First-principles data

Ca$_2$TiO$_4$ (space group P2$_1$/c) / r²SCAN / formation energy per atom: -3.33 eV atom⁻¹
AlTi$_2$V$_2$S$_8$ (space group Imm2) / r²SCAN / formation energy per atom: -1.41 eV atom⁻¹
Cu$_2$PtGa (space group P4/mmm) / r²SCAN / formation energy per atom: -0.34 eV atom⁻¹
Y$_2$ScSnC (space group P4/mmm) / r²SCAN / formation energy per atom: -0.80 eV atom⁻¹
C$_{18}$H$_{14}$Cl$_2$N$_2$O$_2$ (space group P$\bar{1}$) / r2SCAN+rVV10 / formation energy per atom: -0.14 eV atom⁻¹
Nb$_2$RhPt (space group I4/mmm) / r²SCAN / formation energy per atom: -0.61 eV atom⁻¹
Ba2Pd6BiP (space group Pmmn) / r²SCAN / formation energy per atom: -0.68 eV atom⁻¹
LaMg$_2$Rh$_2$ (space group P4/mbm) / r²SCAN / formation energy per atom: -0.54 eV atom⁻¹
SrMg$_3$Cu$_2$ (space group P6/mmm) / r²SCAN / formation energy per atom: -0.06 eV atom⁻¹
CoTaO4 (space group C2/m) / r2SCAN+U / formation energy per atom: -2.31 eV atom⁻¹
K$_3$BrF$_2$ (space group Immm) / r2SCAN+rVV10 / formation energy per atom: -2.61 eV atom⁻¹
U2Cu4As5 (space group I4/mmm) / r²SCAN / formation energy per atom: -0.51 eV atom⁻¹
SrAl$_3$ (space group Pmmn) / r²SCAN / formation energy per atom: -0.21 eV atom⁻¹
K4Sc3GaO8 (space group R-3m) / r²SCAN / formation energy per atom: -2.72 eV atom⁻¹
Mg$_3$Pd$_4$Au (space group Pmmm) / r²SCAN / formation energy per atom: -0.64 eV atom⁻¹
Ba$_3$Ag$_2$Ga$_4$ (space group C2/m) / r²SCAN / formation energy per atom: -0.42 eV atom⁻¹
Na$_2$MgPo$_2$ (space group Ibam) / r2SCAN+rVV10 / formation energy per atom: -0.87 eV atom⁻¹
Mg$_6$Sn$_2$Ge (space group P$\bar{3}$m1) / r²SCAN / formation energy per atom: -0.28 eV atom⁻¹
BaMgAg$_2$ (space group R3m) / r²SCAN / formation energy per atom: -0.16 eV atom⁻¹
Zr3WMn8 (space group P1) / r²SCAN / formation energy per atom: -0.05 eV atom⁻¹
Ni$_5$Pt$_7$ (space group Pmmm) / r²SCAN / formation energy per atom: -0.05 eV atom⁻¹
Ag$_2$Mn$_3$Br$_8$ (space group R$\bar{3}$m) / r2SCAN+U+rVV10 / formation energy per atom: -0.97 eV atom⁻¹
CsKAgBr3 (space group P21/m) / r2SCAN+rVV10 / formation energy per atom: -1.46 eV atom⁻¹
YI$_4$ (space group C2/m) / r2SCAN+rVV10 / formation energy per atom: -1.23 eV atom⁻¹